Relaxed structures from a DFT study of interstitial Mg at the threading mixed (a+c) dislocation in AlN (P63mc)

They can include metastable forms and reference structures, such as a clean host or a free molecule. Learned potentials proposed many of the starting structures, and made any amorphous part.

The defect in the dipole's cell (Al336MgN336), relaxed in r2SCAN:
673
Lattice="18.421 -18.8895 1.8583 18.7425 18.8895 -2.6399 0 0 9.9566" pbc="T T T"
N 13.524 11.844 -1.683
N 22.907 11.659 -1.533
Al 27.478 7.252 -1.409
N 19.846 11.702 -1.4
N 16.71 11.77 -1.421
Al 25.937 9.865 -1.266
N 21.596 14.379 -1.255
N 15.391 14.575 -1.253
N 18.537 14.424 -1.2
Al 26.064 4.579 -1.054
Al 24.433 7.213 -1.081
Al 13.49 9.978 -1.147
Al 15.109 7.222 -0.996
Al 22.879 9.877 -0.992
Al 24.47 12.529 -1.008
Al 23.029 4.528 -0.851
Al 18.257 7.226 -0.88
Al 21.366 7.209 -0.908
Al 16.653 9.941 -0.921
Al 19.791 9.902 -0.876
Al 15.144 12.722 -0.874
N 20.433 17.108 -0.94
N 17.375 17.181 -0.898
Al 27.917 2 -0.766
Al 16.831 4.528 -0.801
Al 19.952 4.528 -0.776
Al 18.319 12.611 -0.753
Al 21.421 12.575 -0.8
Al 24.829 1.866 -0.694
Al 34.492 0.975 -0.605
Al 31.37 1.19 -0.634
Al 18.67 1.83 -0.591
Al 21.753 1.829 -0.622
Al 26.578 -0.768 -0.46
Al 20.123 15.294 -0.537
Al 17.061 15.355 -0.527
N 31.939 4.743 -0.302
Al 18.96 18.023 -0.224
Al 9.447 0.462 -0.068
Al 33.423 3.692 -0.074
N 7.097 4.416 -0.012
Al 6.563 0.786 0.065
Al 3.508 0.874 0.083
Al 13.175 -3.674 0.231
N 28.954 4.71 0.308
N 8.831 7.094 0.298
Al 5.434 3.542 0.396
Al 30.258 -6.112 0.503
N 10.381 4.273 0.481
N 27.428 7.275 0.472
N 10.392 9.9 0.451
N 8.73 -4.662 0.638
Al 8.625 3.44 0.605
Al 30.563 4.055 0.638
N 25.896 9.893 0.619
Al 11.767 -6.366 0.708
Al 7.192 6.208 0.699
N 11.967 7.119 0.653
N 7.18 -7.271 0.797
N 26.051 4.569 0.828
N 24.413 7.217 0.806
N 13.539 9.927 0.769
Al 29.006 6.454 0.889
N 15.133 7.195 0.917
N 22.856 9.892 0.9
N 24.422 12.568 0.879
Al 10.255 -9.012 0.976
Al 10.28 -3.862 1.002
N 32.783 -1.472 1.01
N 13.679 4.419 0.962
N 23.043 4.515 1.042
Al 10.365 6.13 1.041
N 18.272 7.215 1.024
N 21.367 7.205 0.987
Al 27.468 9.028 1.045
N 16.673 9.932 0.986
N 19.789 9.907 1.024
N 15.18 12.718 1.046
Al 30.097 -3.204 1.101
N 28.037 1.975 1.133
N 16.855 4.502 1.106
N 19.973 4.512 1.125
N 21.392 12.602 1.097
Al 8.749 -6.408 1.207
N 5.843 -4.572 1.179
N 29.776 -1.225 1.165
N 24.884 1.843 1.206
Al 11.938 8.978 1.191
N 18.315 12.628 1.152
N 34.534 1.078 1.295
N 31.378 1.312 1.277
N 12.502 1.621 1.325
N 15.603 1.772 1.307
N 18.697 1.809 1.311
N 21.787 1.811 1.279
Al 25.978 6.357 1.306
N 26.635 -0.773 1.436
Al 27.618 3.77 1.371
Al 13.558 6.267 1.419
Al 24.411 8.991 1.376
Al 13.53 11.752 1.359
N 20.101 15.335 1.361
N 17.1 15.388 1.377
N 7.809 -1.964 1.505
N 20.501 -0.898 1.507
N 23.575 -0.885 1.472
Al 12.158 3.451 1.537
Al 22.926 6.312 1.543
Al 15.086 9.022 1.473
N 28.275 -3.403 1.589
Al 32.569 -3.233 1.558
N 4.753 -1.829 1.623
N 11.32 -1.326 1.63
N 14.346 -0.986 1.628
N 17.425 -0.909 1.554
Al 24.61 3.644 1.631
Al 16.716 6.321 1.6
Al 19.839 6.318 1.636
Al 18.227 9.019 1.598
Al 21.338 8.993 1.564
Al 16.71 11.73 1.632
Al 22.924 11.655 1.556
N 22.323 -14.388 1.719
N 19.207 -14.339 1.74
Al 7.4 -3.743 1.738
N 19.213 -3.606 1.732
N 22.286 -3.609 1.695
N 25.368 -3.582 1.728
Al 34.364 -0.74 1.692
Al 15.319 3.593 1.713
Al 21.545 3.618 1.741
Al 19.848 11.685 1.679
N 18.923 18.073 1.673
Al 31.331 -0.542 1.792
N 9.42 0.493 1.794
Al 18.447 3.622 1.769
N 33.368 3.757 1.797
Al 21.597 14.358 1.833
N 16.153 -14.275 1.9
N 20.925 -11.689 1.871
N 24.071 -11.742 1.926
N 19.418 -8.993 1.948
N 22.533 -9.025 1.917
N 17.83 -6.303 1.947
N 20.916 -6.316 1.851
N 24.031 -6.324 1.871
N 16.16 -3.626 1.852
Al 23.374 0.929 1.908
Al 26.508 1.038 1.852
Al 18.562 14.395 1.891
Al 15.542 14.478 1.905
Al 18.85 -17.974 1.979
N 17.831 -11.646 1.974
N 25.676 -9.041 2.034
N 27.177 -6.275 2.033
Al 4.423 -3.638 2.001
N 6.573 0.826 1.954
Al 14.126 0.844 2.005
N 3.53 0.905 1.98
Al 17.191 0.907 1.98
Al 20.275 0.915 1.955
N 16.341 -8.972 2.124
N 13.15 -3.751 2.097
Al 22.075 -1.792 2.148
Al 25.161 -1.748 2.125
Al 28.184 -1.649 2.08
Al 29.755 1.911 2.083
Al 33.046 1.964 2.057
Al 20.417 17.081 2.142
Al 20.735 -15.295 2.228
N 14.783 -11.586 2.242
N 14.774 -6.335 2.178
Al 18.999 -1.794 2.189
Al 11.179 0.532 2.176
Al 17.366 17.142 2.182
Al 17.668 -15.259 2.314
Al 20.776 -4.506 2.35
Al 23.867 -4.502 2.35
Al 15.937 -1.816 2.273
Al 9.493 -1.475 2.337
Al 6.363 -1.009 2.291
N 5.456 3.578 2.303
Al 22.469 -12.618 2.425
N 13.27 -8.965 2.446
N 30.416 -6.228 2.437
Al 17.721 -4.501 2.438
Al 27.023 -4.432 2.431
Al 12.898 -1.962 2.392
Al 3.276 -0.916 2.361
N 30.39 3.699 2.409
Al 19.37 -12.582 2.456
Al 20.972 -9.905 2.502
Al 24.091 -9.935 2.541
Al 19.39 -7.2 2.508
Al 22.484 -7.216 2.466
N 8.641 3.446 2.496
Al 16.319 -12.538 2.644
Al 17.894 -9.879 2.614
Al 25.621 -7.207 2.554
N 11.718 -6.337 2.586
Al 14.713 -4.545 2.646
N 7.218 6.227 2.608
N 11.734 -11.582 2.669
Al 27.237 -9.95 2.739
Al 16.339 -7.196 2.684
Al 8.202 1.604 2.656
Al 5.125 1.75 2.67
Al 2.048 1.809 2.683
Al 28.815 -7.121 2.832
N 10.154 -3.654 2.773
Al 31.969 4.579 2.812
N 28.963 6.359 2.771
Al 14.846 -9.839 2.877
N 10.206 -8.988 2.858
N 27.428 8.984 2.927
Al 13.323 -12.432 3.042
Al 13.297 -7.2 3.008
N 10.419 6.13 2.964
N 8.695 -6.355 3.086
Al 11.708 -4.548 3.103
Al 7.101 4.38 3.051
N 11.979 8.963 3.11
N 27.541 3.667 3.25
N 25.935 6.311 3.193
Al 11.791 -9.836 3.264
Mg 30.979 -4.412 3.332
N 13.588 6.249 3.33
N 24.379 8.969 3.265
N 13.586 11.775 3.291
N 32.652 -3.245 3.393
N 12.143 3.457 3.431
N 22.894 6.285 3.437
Al 8.804 7.089 3.358
N 15.109 9.018 3.385
N 22.909 11.659 3.445
Al 10.267 -7.24 3.452
N 24.557 3.597 3.523
Al 29.084 4.635 3.471
N 16.716 6.305 3.506
N 19.82 6.299 3.536
N 18.233 9.013 3.501
N 21.323 8.985 3.46
Al 10.377 9.907 3.506
N 16.741 11.736 3.543
N 7.302 -3.657 3.603
N 34.344 -0.68 3.582
N 15.3 3.569 3.62
N 21.504 3.585 3.64
Al 10.42 4.304 3.565
Al 27.485 7.243 3.571
N 19.853 11.699 3.578
N 31.344 -0.541 3.666
N 18.418 3.595 3.672
Al 11.949 7.133 3.714
Al 25.94 9.862 3.713
N 21.597 14.379 3.727
Al 8.851 -4.619 3.757
N 23.324 0.887 3.809
N 26.437 0.958 3.752
N 29.571 1.331 3.827
Al 13.511 9.938 3.842
N 18.538 14.422 3.794
N 15.449 14.469 3.787
N 18.876 -17.933 3.881
Al 7.226 -7.249 3.896
N 4.364 -3.589 3.892
N 14.1 0.807 3.9
N 17.157 0.872 3.879
N 20.234 0.88 3.856
N 33.032 2.043 3.946
Al 26.071 4.578 3.93
Al 24.436 7.211 3.898
N 22.046 -1.827 4.048
N 25.149 -1.793 4.025
N 28.267 -1.708 3.987
Al 13.655 4.463 4.024
Al 15.116 7.208 3.986
Al 22.881 9.876 3.987
Al 24.472 12.527 3.971
N 20.426 17.106 4.044
N 20.749 -15.263 4.13
N 18.962 -1.83 4.087
Al 32.779 -1.561 4.108
N 11.161 0.559 4.051
Al 23.035 4.524 4.127
Al 18.263 7.219 4.1
Al 21.369 7.206 4.07
Al 16.669 9.92 4.06
Al 19.796 9.898 4.104
Al 15.184 12.64 4.122
N 17.35 17.163 4.085
N 17.667 -15.213 4.208
N 20.757 -4.53 4.248
N 15.897 -1.858 4.168
N 9.439 -1.373 4.238
N 6.309 -0.953 4.193
Al 27.891 2.007 4.218
Al 16.834 4.523 4.178
Al 19.957 4.524 4.203
Al 18.324 12.603 4.227
Al 21.423 12.574 4.18
N 22.477 -12.594 4.327
Al 5.861 -4.593 4.279
N 17.68 -4.534 4.331
N 23.884 -4.524 4.252
N 12.88 -2.02 4.27
N 3.227 -0.866 4.261
Al 24.842 1.851 4.281
N 19.363 -12.559 4.351
N 20.962 -9.897 4.401
N 24.1 -9.929 4.448
N 19.362 -7.211 4.404
N 22.475 -7.222 4.37
N 27.125 -4.45 4.371
Al 29.606 -0.54 4.407
Al 34.538 1.019 4.394
Al 31.448 1.197 4.382
Al 12.504 1.689 4.396
Al 15.587 1.803 4.382
Al 18.675 1.827 4.387
Al 21.762 1.824 4.355
Al 20.116 15.291 4.448
N 16.286 -12.522 4.532
N 17.865 -9.877 4.506
N 25.635 -7.215 4.467
N 14.649 -4.586 4.53
Al 26.652 -0.813 4.517
N 8.153 1.668 4.546
Al 17.029 15.336 4.479
Al 17.398 -17.02 4.608
N 16.29 -7.219 4.573
Al 7.757 -2.038 4.606
Al 17.412 -0.886 4.633
Al 20.488 -0.884 4.584
Al 23.571 -0.876 4.552
N 5.086 1.797 4.568
N 2.007 1.854 4.582
N 27.264 -9.958 4.655
Al 4.727 -1.861 4.703
Al 11.294 -1.204 4.727
Al 14.334 -0.943 4.705
N 31.83 4.637 4.672
Al 19.246 -14.366 4.823
Al 22.346 -14.414 4.793
N 14.791 -9.871 4.765
N 28.843 -7.141 4.759
Al 19.21 -3.592 4.811
Al 22.296 -3.597 4.766
Al 25.428 -3.566 4.775
Al 18.939 18.016 4.753
N 13.237 -12.526 4.921
Al 20.94 -11.698 4.949
N 13.236 -7.236 4.891
Al 20.914 -6.305 4.929
Al 24.029 -6.311 4.946
Al 16.163 -3.602 4.938
Al 9.45 0.462 4.909
Al 33.403 3.696 4.908
Al 16.203 -14.32 4.991
Al 24.068 -11.749 4.994
Al 19.429 -8.991 5.03
Al 22.531 -9.019 4.991
Al 17.836 -6.294 5.032
N 11.621 -4.631 4.97
Al 6.567 0.787 5.044
N 7.098 4.415 4.966
Al 17.86 -11.663 5.059
N 11.74 -9.88 5.146
Al 25.663 -9.033 5.1
Al 27.187 -6.275 5.091
Al 28.682 -3.515 5.06
Al 3.516 0.876 5.062
Al 16.362 -8.98 5.216
Al 13.177 -3.676 5.21
Al 14.817 -11.638 5.347
N 10.209 -7.279 5.331
Al 14.795 -6.317 5.274
N 30.534 -4.27 5.306
N 28.996 4.617 5.329
N 8.83 7.091 5.274
Al 5.435 3.542 5.374
N 27.441 7.247 5.447
N 10.391 9.89 5.419
Al 13.309 -8.982 5.543
N 10.381 4.273 5.459
Al 30.398 -6.191 5.574
N 8.731 -4.663 5.617
Al 8.626 3.439 5.583
N 11.966 7.118 5.632
N 25.902 9.884 5.597
Al 11.768 -6.367 5.687
Al 7.191 6.206 5.676
Al 11.788 -11.62 5.771
N 7.181 -7.273 5.776
Al 30.551 3.812 5.773
N 26.06 4.553 5.811
N 24.419 7.211 5.785
N 13.526 9.939 5.759
N 13.678 4.419 5.941
Al 29.017 6.395 5.867
N 15.131 7.198 5.898
N 22.857 9.892 5.879
N 24.421 12.565 5.858
Al 10.258 -9.016 5.958
Al 10.281 -3.863 5.982
N 32.701 -1.557 5.983
N 23.043 4.513 6.019
Al 10.364 6.129 6.02
N 18.273 7.216 6.004
N 21.368 7.206 5.965
Al 27.473 9.008 6.02
N 16.673 9.932 5.968
N 19.787 9.91 6.003
N 15.163 12.663 6.025
Al 32.302 -3.427 6.105
N 27.938 1.931 6.094
N 16.854 4.503 6.085
N 19.973 4.513 6.103
N 18.299 12.625 6.13
N 21.386 12.602 6.076
Al 8.751 -6.409 6.186
N 5.843 -4.573 6.159
N 24.859 1.831 6.18
Al 11.934 8.977 6.175
N 29.569 -0.595 6.289
N 34.505 1.056 6.298
N 31.402 1.39 6.253
N 12.501 1.621 6.304
N 15.602 1.772 6.285
N 18.694 1.81 6.289
N 21.78 1.809 6.256
Al 25.984 6.344 6.286
N 20.05 15.33 6.344
N 26.616 -0.821 6.402
Al 27.616 3.722 6.374
Al 13.557 6.268 6.398
Al 24.412 8.987 6.354
Al 13.514 11.783 6.37
N 16.947 15.37 6.37
N 17.361 -16.969 6.507
N 7.809 -1.964 6.484
N 17.424 -0.909 6.532
N 20.499 -0.898 6.483
N 23.571 -0.891 6.45
Al 12.158 3.451 6.515
Al 22.927 6.311 6.521
Al 15.08 9.031 6.452
Al 21.336 8.995 6.542
Al 22.92 11.656 6.535
N 4.751 -1.83 6.603
N 11.32 -1.327 6.609
N 14.345 -0.987 6.607
Al 24.607 3.637 6.607
Al 16.715 6.324 6.579
Al 19.839 6.319 6.614
Al 18.225 9.021 6.578
Al 16.698 11.736 6.625
N 18.887 18.061 6.648
N 22.324 -14.387 6.697
N 19.207 -14.333 6.719
Al 7.4 -3.744 6.718
N 19.214 -3.607 6.708
N 22.291 -3.611 6.666
N 25.379 -3.588 6.668
Al 34.304 -0.79 6.665
Al 15.318 3.593 6.692
Al 18.446 3.622 6.747
Al 21.543 3.618 6.719
Al 19.839 11.692 6.658
N 20.923 -11.688 6.849
N 20.916 -6.317 6.829
N 16.16 -3.628 6.83
Al 31.336 -0.565 6.77
N 9.42 0.492 6.772
Al 26.447 0.997 6.831
N 33.373 3.787 6.779
Al 21.568 14.361 6.81
Al 15.258 14.477 6.751
N 16.137 -14.275 6.879
N 24.07 -11.743 6.902
N 19.415 -8.994 6.926
N 22.532 -9.026 6.894
N 17.828 -6.307 6.926
N 24.034 -6.328 6.852
N 28.495 -3.487 6.929
N 6.572 0.825 6.933
Al 20.269 0.914 6.932
Al 23.356 0.923 6.887
Al 29.546 1.273 6.883
Al 18.476 14.398 6.858
Al 18.869 -17.966 6.961
N 17.822 -11.648 6.951
N 25.673 -9.048 7.009
N 27.177 -6.31 6.993
Al 4.421 -3.638 6.982
Al 14.125 0.844 6.983
N 3.527 0.903 6.96
Al 17.189 0.907 6.958
N 16.331 -8.983 7.104
N 13.149 -3.753 7.075
Al 22.068 -1.796 7.122
Al 25.147 -1.767 7.102
Al 28.205 -1.633 7.064
Al 33.03 2.001 7.064
Al 20.392 17.081 7.116
Al 20.736 -15.291 7.207
N 14.753 -11.62 7.228
N 14.771 -6.339 7.156
Al 18.996 -1.796 7.165
Al 11.178 0.531 7.155
Al 17.316 17.129 7.154
Al 17.667 -15.246 7.296
Al 20.775 -4.506 7.325
Al 23.86 -4.503 7.317
Al 15.936 -1.817 7.25
Al 9.491 -1.473 7.315
Al 6.361 -1.01 7.27
Al 3.269 -0.918 7.341
N 5.455 3.576 7.281
Al 19.368 -12.578 7.434
Al 22.467 -12.618 7.403
N 13.262 -8.975 7.424
Al 22.481 -7.218 7.445
Al 17.721 -4.503 7.416
Al 26.941 -4.474 7.364
Al 12.897 -1.963 7.371
Al 20.97 -9.905 7.481
Al 24.088 -9.94 7.519
Al 19.388 -7.201 7.487
Al 25.612 -7.22 7.537
N 30.385 -6.235 7.452
N 8.64 3.445 7.474
Al 16.31 -12.539 7.627
N 11.72 -11.603 7.645
Al 17.89 -9.881 7.592
N 11.716 -6.341 7.565
Al 14.711 -4.548 7.625
Al 8.201 1.603 7.634
Al 5.122 1.748 7.648
N 30.425 3.749 7.552
N 7.215 6.222 7.585
Al 27.232 -9.959 7.714
Al 16.335 -7.203 7.662
Al 2.042 1.805 7.662
N 28.951 6.388 7.742
N 10.207 -8.996 7.837
Al 28.767 -7.155 7.821
Al 30.302 -4.334 7.816
N 10.151 -3.657 7.753
Al 31.976 4.643 7.8
Al 14.832 -9.859 7.855
N 10.418 6.129 7.942
N 27.424 8.99 7.902
Al 13.281 -12.502 8.013
Al 13.294 -7.208 7.986
N 32.151 -3.463 8.017
Al 7.1 4.377 8.03
N 8.694 -6.359 8.065
Al 11.707 -4.552 8.082
N 11.966 8.972 8.092
Al 11.788 -9.855 8.245
N 27.527 3.657 8.24
N 25.933 6.313 8.173
N 24.377 8.97 8.243
N 13.585 6.255 8.308
Al 8.8 7.083 8.337
Al 10.266 -7.246 8.431
N 12.143 3.458 8.409
Al 29.059 4.652 8.406
N 22.89 6.287 8.415
N 15.093 9.041 8.361
N 21.319 8.988 8.438
N 34.253 -0.767 8.546
N 24.546 3.602 8.498
Al 10.421 4.304 8.543
N 16.71 6.313 8.484
N 19.816 6.303 8.514
N 18.222 9.025 8.481
Al 10.352 9.9 8.492
N 7.296 -3.659 8.582
N 31.327 -0.58 8.624
N 15.299 3.572 8.598
N 21.498 3.589 8.618
Al 8.847 -4.622 8.736
N 26.411 0.98 8.737
N 18.414 3.598 8.65
Al 11.947 7.139 8.692
N 20.227 0.883 8.834
N 23.312 0.894 8.79
N 29.516 1.219 8.769
N 18.869 -17.939 8.861
Al 7.226 -7.255 8.873
N 4.347 -3.591 8.872
N 28.115 -1.643 8.923
N 14.098 0.808 8.878
N 17.154 0.873 8.857
N 32.998 2.035 8.946
N 22.019 -1.825 9.024
N 25.094 -1.793 9.011
N 11.159 0.561 9.029
Al 13.654 4.466 9.001
N 20.747 -15.266 9.109
N 15.893 -1.857 9.146
N 18.95 -1.829 9.064
Al 32.662 -1.707 9.05
N 17.664 -15.219 9.189
N 20.723 -4.533 9.223
N 23.784 -4.533 9.221
N 26.77 -4.543 9.24
N 12.878 -2.018 9.248
N 9.436 -1.373 9.216
N 6.302 -0.955 9.172
N 3.212 -0.869 9.239
N 19.363 -12.561 9.329
N 22.475 -12.599 9.305
N 22.456 -7.233 9.347
Al 5.851 -4.594 9.257
N 17.669 -4.533 9.308
N 20.958 -9.901 9.379
N 24.09 -9.941 9.425
N 19.355 -7.213 9.382
N 25.593 -7.248 9.447
Al 29.585 -0.637 9.365
Al 12.503 1.69 9.374
Al 15.585 1.805 9.36
N 16.294 -12.513 9.512
N 17.866 -9.875 9.484
N 16.29 -7.214 9.55
N 14.646 -4.584 9.507
Al 23.535 -0.868 9.531
N 8.15 1.667 9.524
N 5.08 1.796 9.546
Al 17.384 -17.031 9.589
N 27.251 -9.973 9.63
N 29.818 -4.365 9.602
Al 28.171 -3.464 9.624
Al 7.753 -2.038 9.584
Al 17.405 -0.884 9.611
Al 20.472 -0.879 9.563
N 1.995 1.849 9.56
N 14.797 -9.854 9.738
N 28.754 -7.18 9.73
Al 22.243 -3.595 9.75
Al 4.716 -1.861 9.68
Al 11.292 -1.204 9.704
Al 14.332 -0.942 9.683
Al 19.246 -14.37 9.802
Al 22.345 -14.417 9.772
Al 19.193 -3.59 9.791
Al 25.276 -3.573 9.78
N 13.251 -12.481 9.887
Al 20.939 -11.701 9.928
N 13.236 -7.233 9.869
Al 20.904 -6.306 9.907
Al 24.002 -6.317 9.92
N 11.621 -4.63 9.949
Al 16.157 -3.6 9.917
Al 16.211 -14.309 9.972
Al 24.065 -11.755 9.973
Al 17.866 -11.659 10.039
Al 19.429 -8.991 10.008
Al 22.526 -9.025 9.97
Al 17.834 -6.291 10.009
N 11.74 -9.87 10.126
Al 25.65 -9.048 10.08
Al 27.113 -6.276 10.074
Al 16.366 -8.972 10.191
Al 14.826 -11.617 10.313
N 10.207 -7.275 10.309
Al 14.794 -6.315 10.251
Al 13.311 -8.977 10.519
Al 11.786 -11.613 10.742
N 17.332 -16.993 11.482
